{"compound": "monoclinic MoRaO4", "space_group": "#14", "system": "temperature: 300", "method": "r2SCAN+U", "phonon thermal conductivity in the c direction at room temperature from the BTE with r2SCAN+U force constants [W/mK]": 0.60}
{"compound": "monoclinic WSr3O6", "space_group": "#14", "system": "temperature: 300", "method": "r2SCAN+U", "phonon thermal conductivity in the c direction at room temperature from the BTE with r2SCAN+U force constants [W/mK]": 1.44}
{"compound": "Cs3CuO3", "space_group": "P-1", "system": "temperature: 300", "method": "r2SCAN+U", "phonon thermal conductivity in the c direction at room temperature from the BTE with r2SCAN+U force constants [W/mK]": 0.78}
{"compound": "orthorhombic Cu14BaO8", "space_group": "#22", "system": "temperature: 300", "method": "r2SCAN+U", "phonon thermal conductivity in the c direction at room temperature from the BTE with r2SCAN+U force constants [W/mK]": 1.43}